First-principles data

| crystal | space group | method | remark | excess enthalpy over a mechanical mixture of I-42m Li2PbGeS4 and I-42m Na2PbGeS4 [meV atom⁻¹] |
|---|---|---|---|---|
| NaLiPbGeS4 | No. 82 | PBE0 | doubtful: the cell and its end members may not have kept one structure | 0.658 |